Calculated properties

At the r²SCAN level, the CsPtF6 (11-20) surface (R-3m) (film thickness 12.0 Å) shows a nearest-neighbor distance averaged over all atoms of 2.043 angstrom, a distance between the top and bottom atomic planes of the slab of 10.62 angstrom and a minimum nearest-neighbour distance of 1.888 angstrom. According to PBEsol, the Co2Pt3Cu (101) surface (P4/mmm) (film thickness 10.4 Å) has a nearest-neighbor distance averaged over all atoms of 2.527 angstrom, a distance between the top and bottom atomic planes of the slab of 9.322 angstrom and a minimum nearest-neighbour distance of 2.345 angstrom. According to HSE06, the (11-20) surface of Ga3AlP3Sb (R3m) (6.0 Å film) has a nearest-neighbor distance averaged over all atoms of 2.381 angstrom, a distance between the top and bottom atomic planes of the slab of 4.969 angstrom and a minimum nearest-neighbour distance of 2.317 angstrom. At the PBEsol level, the MnPt2Ni9 (0001) surface (P-3m1) (film thickness 18.6 Å) shows a nearest-neighbor distance averaged over all atoms of 2.493 angstrom, a distance between the top and bottom atomic planes of the slab of 16.50 angstrom and a minimum nearest-neighbour distance of 2.465 angstrom. According to r²SCAN+D3(BJ), a free-standing 2D crystal of VSn3SSe7 (Pm) (1L) has a nearest-neighbor distance averaged over all atoms of 2.591 angstrom, a vertical distance between the top and bottom atoms of 3.371 angstrom, a lattice parameter a of 3.717 angstrom and a cell parameter along the b axis of 13.04 angstrom. At the HSE06 level, the (100) surface of InAl2As3 (Pmn21) (4.1 Å film) shows a nearest-neighbor distance averaged over all atoms of 2.431 angstrom, a distance between the top and bottom atomic planes of the slab of 2.674 angstrom and a minimum nearest-neighbour distance of 2.390 angstrom. At the r²SCAN level, the Au3Cu2Ge (110) surface (P4/mmm) (film thickness 4.4 Å) shows a nearest-neighbor distance averaged over all atoms of 2.584 angstrom, a distance between the top and bottom atomic planes of the slab of 2.998 angstrom and a minimum nearest-neighbour distance of 2.561 angstrom. According to HSE06, the SrMgZn2F8 (010) surface (Cmmm) (film thickness 10.6 Å) has a nearest-neighbor distance averaged over all atoms of 2.018 angstrom, a distance between the top and bottom atomic planes of the slab of 9.558 angstrom and a minimum nearest-neighbour distance of 1.890 angstrom. At the r²SCAN level, the (10-10) surface of AgCuNiSn (R-3m) (5.0 Å film) shows a nearest-neighbor distance averaged over all atoms of 2.510 angstrom, a distance between the top and bottom atomic planes of the slab of 4.501 angstrom and a minimum nearest-neighbour distance of 2.353 angstrom. At the r²SCAN level, the (100) surface of Ti2Co (I4/mcm) (11.6 Å film) shows a nearest-neighbor distance averaged over all atoms of 2.423 angstrom, a distance between the top and bottom atomic planes of the slab of 10.45 angstrom and a minimum nearest-neighbour distance of 2.334 angstrom. At the HSE06 level, the orthorhombic magnesium tin nitride (100) surface (film thickness 8.9 Å) shows a nearest-neighbor distance averaged over all atoms of 1.996 angstrom, a distance between the top and bottom atomic planes of the slab of 6.901 angstrom and a minimum nearest-neighbour distance of 1.958 angstrom. At the r²SCAN level, the strontium titanium oxide (100) surface (P21/m) (film thickness 21.5 Å) shows a nearest-neighbor distance averaged over all atoms of 1.957 angstrom, a distance between the top and bottom atomic planes of the slab of 20.06 angstrom and a minimum nearest-neighbour distance of 1.723 angstrom. At the PBEsol level, the (10-10) surface of Au3Ag3Al2 (P-62m) (18.8 Å film) shows a nearest-neighbor distance averaged over all atoms of 2.701 angstrom, a distance between the top and bottom atomic planes of the slab of 17.25 angstrom and a minimum nearest-neighbour distance of 2.572 angstrom. According to rev-vdW-DF2, a free-standing 2D crystal of ordered GeSe0.5Te0.5 (P21/m) (1L) has a nearest-neighbor distance averaged over all atoms of 2.649 angstrom, a vertical distance between the top and bottom atoms of 8.799 angstrom, a lattice parameter a of 4.076 angstrom and a cell parameter along the b axis of 4.298 angstrom. At the r²SCAN level, the V2MoAu (110) surface (P4/mmm) (film thickness 8.8 Å) shows a nearest-neighbor distance averaged over all atoms of 2.533 angstrom, a distance between the top and bottom atomic planes of the slab of 6.721 angstrom and a minimum nearest-neighbour distance of 2.459 angstrom. At the HSE06 level, the (110) surface of NaCNS (Pnma) (9.6 Å film) shows a nearest-neighbor distance averaged over all atoms of 1.586 angstrom, a distance between the top and bottom atomic planes of the slab of 9.699 angstrom and a minimum nearest-neighbour distance of 1.169 angstrom. At the HSE06 level, the BaAgInP2 (110) surface (C2/m) (film thickness 8.1 Å) shows a nearest-neighbor distance averaged over all atoms of 2.605 angstrom, a distance between the top and bottom atomic planes of the slab of 6.811 angstrom and a minimum nearest-neighbour distance of 2.435 angstrom. At the HSE06 level, the LaAuO (101) surface (P4/nmm) (film thickness 10.6 Å) shows a nearest-neighbor distance averaged over all atoms of 2.519 angstrom, a distance between the top and bottom atomic planes of the slab of 8.959 angstrom and a minimum nearest-neighbour distance of 2.300 angstrom. At the r²SCAN level, the Pt5Pd (110) surface (P4/mmm) (film thickness 5.9 Å) shows a nearest-neighbor distance averaged over all atoms of 2.723 angstrom, a distance between the top and bottom atomic planes of the slab of 4.059 angstrom and a minimum nearest-neighbour distance of 2.691 angstrom. According to r²SCAN+D3(BJ), a free-standing 2D crystal of BaSbSe2F (P21/c) (2 layers thick) has a nearest-neighbor distance averaged over all atoms of 2.595 angstrom, a vertical distance between the top and bottom atoms of 25.20 angstrom and a mean spacing of neighbouring layers of 14.32 angstrom. According to PBEsol, the Fe4Co4Ni5 (100) surface (I4/m) (film thickness 13.4 Å) has a nearest-neighbor distance averaged over all atoms of 2.419 angstrom, a distance between the top and bottom atomic planes of the slab of 12.80 angstrom and a minimum nearest-neighbour distance of 2.351 angstrom. At the HSE06 level, the Ba2CdSb2 (100) surface (Cmc21) (film thickness 4.9 Å) shows a nearest-neighbor distance averaged over all atoms of 3.010 angstrom, a distance between the top and bottom atomic planes of the slab of 7.379 angstrom and a minimum nearest-neighbour distance of 2.812 angstrom. At the r²SCAN level, the Hf3NiGe2 (100) surface (Pnma) (film thickness 15.9 Å) shows a nearest-neighbor distance averaged over all atoms of 2.513 angstrom, a distance between the top and bottom atomic planes of the slab of 15.74 angstrom and a minimum nearest-neighbour distance of 2.355 angstrom. According to r²SCAN, the Al2BP2As (100) surface (I-4m2) (film thickness 7.3 Å) has a nearest-neighbor distance averaged over all atoms of 2.183 angstrom, a distance between the top and bottom atomic planes of the slab of 6.010 angstrom and a minimum nearest-neighbour distance of 1.929 angstrom. According to r²SCAN, the Ru2IrSi3 (101) surface (P4/mmm) (film thickness 11.2 Å) has a nearest-neighbor distance averaged over all atoms of 2.433 angstrom, a distance between the top and bottom atomic planes of the slab of 10.26 angstrom and a minimum nearest-neighbour distance of 2.350 angstrom. At the HSE06 level, the MgZn3SSe3 (010) surface (Cm) (film thickness 6.0 Å) shows a nearest-neighbor distance averaged over all atoms of 2.374 angstrom, a distance between the top and bottom atomic planes of the slab of 4.350 angstrom and a minimum nearest-neighbour distance of 2.256 angstrom. At the PBEsol level, a slab model of the (100) surface of Pt4In (parent-cubic {310} orientation, thickness of about 9 Å, with replacement of the outermost platinum by iridium) shows a nearest-neighbor distance averaged over all atoms of 2.651 angstrom, a vertical distance between the top and bottom atoms of 8.047 angstrom and a distance from a substituted site to the nearest host atom in the film of 2.556 angstrom. According to r²SCAN, the Sc2SbTe (11-20) surface (R-3m) (film thickness 8.2 Å) has a nearest-neighbor distance averaged over all atoms of 2.861 angstrom, a distance between the top and bottom atomic planes of the slab of 6.753 angstrom and a minimum nearest-neighbour distance of 2.777 angstrom. According to r²SCAN, the YNi2Ga (10-10) surface (R-3m) (film thickness 11.8 Å) has a nearest-neighbor distance averaged over all atoms of 2.457 angstrom, a distance between the top and bottom atomic planes of the slab of 10.55 angstrom and a minimum nearest-neighbour distance of 2.296 angstrom. According to r²SCAN, the (100) surface of Pd3S (Cmcm) (3.7 Å film) has a nearest-neighbor distance averaged over all atoms of 2.249 angstrom, a distance between the top and bottom atomic planes of the slab of 2.704 angstrom and a minimum nearest-neighbour distance of 2.241 angstrom. At the r²SCAN level, the BaNbRhO6 (11-20) surface (P312) (film thickness 5.3 Å) shows a nearest-neighbor distance averaged over all atoms of 1.923 angstrom, a distance between the top and bottom atomic planes of the slab of 5.124 angstrom and a minimum nearest-neighbour distance of 1.766 angstrom. At the PBEsol level, a slab model of the (110) surface of ScIrGa2 (~8 Å thick, indexed on the ordered crystal's axes, outermost Sc replaced by Y) shows a nearest-neighbor distance averaged over all atoms of 2.541 angstrom, a vertical distance between the top and bottom atoms of 6.809 angstrom and a distance from a substituted site to the nearest host atom in the film of 2.755 angstrom.